First-principles data

According to r2SCAN, BaSbO3 (R-3) has a formation energy of -2.20 eV per atom.
According to HSE06, thallium(I) difluorophosphate (P21/m) has a calculated least direct gap of 5.86 eV.
According to r2SCAN+U, SrLaFe2O6 (Cm) (remark: the magnetic order is undecided) has a largest atomic moment of 3.76 μB, a magnetisation of 0.00 T and a lead of parallel spins over the best other order of -3 meV per magnetic atom.
According to r2SCAN, heterogenite (cobalt(III) oxyhydroxide) (R-3m) has a formation energy of -1.24 eV per atom.
At the PBE level, BaCo2N2 (I4/mcm) shows a volume of 16.8 Å³ per atom.
According to r2SCAN, lithium cesium tungstate (F-43m) has a formation energy of -2.42 eV per atom.
According to r2SCAN+U, Y2FeO5 (C2) has a volume of 12.8 Å³ per atom.
According to r2SCAN, FeCoB (P4/mbm) has a net magnetic moment of 1.24 μB per atom.
At the PBE0 level, YbZrF6 (Fm-3m) shows a calculated least direct gap of 3.26 eV, a density of 3.84 g/cm³ and an energy above competing phases of -51 meV/atom.
At the r2SCAN+rVV10 level, Cs3NaPb8O18 (P2/m) shows a bulk modulus of 51 GPa.
According to HSE06, ThZrI8 (I-4) has a calculated band gap of 1.76 eV.
According to r2SCAN, CaBe2AsP (P3m1) has a volume of 16.8 Å³ per atom.
At the r2SCAN+U level, BiFeF6 (R-3) shows a volume of 15.2 Å³ per atom.
At the PBE level, LaCo2Ni2B4 (P42) shows a formation energy of -0.40 eV per atom.
According to r2SCAN+U, Ca2CrVO6 (P21/c) has a calculated least direct gap of 1.16 eV.
According to r2SCAN, Tl2TeI6 (P21/c) has a formation energy of -0.45 eV per atom.
At the r2SCAN level, Fe2GaGeN4 (I-4) shows a density of 5.68 g/cm³, a cohesive energy of 4.62 eV/atom and a states at Fermi level of 0.443 per eV per atom.
At the HSE06+D3 level, Mg2In2Te2Se3 (C2) shows a formation energy of -0.83 eV per atom.
At the HSE06 level, NaNbS3 (R-3) shows a calculated band gap of 2.05 eV.
At the HSEsol level, Cs2LaBr5 (Pnma) shows a net magnetic moment of 0.00 μB per atom.
At the r2SCAN level, dimanganese nitride (P42/mnm) shows a formation energy of -0.49 eV per atom.
At the r2SCAN level, KInSn2 (I-42d) shows a formation energy of -0.26 eV per atom.
According to r2SCAN, Li2RhH6 (Fm-3m) has a Bader charge of H of -0.26 e.
At the PBE level, Er7Au2Te2 (Imm2) shows a density of 10.05 g/cm³, an energy above competing phases of -14 meV/atom and a states at Fermi level of 0.87 per eV per atom.